Calculated properties

At the GGA-PBEsol level, the (11-20) surface of Zr2B in R3m (4.8 Å film) (remark: doubtful: the cells may differ in a second way, such as a distortion that only some of them made, so their differences needn't come from the stated change) shows a density of states within about 0.2 eV of the Fermi level of 1.145 states/eV per atom.
At the DFT-LDA level, AgBO2 in I-42d, tetragonal (remark: doubtful: it includes the strain energy of another functional's geometry) shows a formation energy of -1.7 eV/atom.
According to HSEsol+SOC, the (010) surface of AgBi2S3F in P21/m (5.9 Å film) has an electron affinity of 4.4 eV.
Experimentally, V (bcc, Im-3m) has a mean surface energy of 2.5 J/m². At the r²SCAN level, the (111) surface of body-centered cubic V (thickness t = 16.2 Å) shows a surface energy of 3.0 J/m2.